Simulation summary

When a copper adatom on hafnium (0001) is calculated with GGA-PBEsol, the distance to the nearest Hf atom (at the easiest hop's saddle) is 2.55 Å, the height above the clean surface's outermost atom (at the easiest hop's saddle) is 1.89 Å and the magnitude of its Hirshfeld spin moment (at the easiest hop's saddle) is 0.00 μB.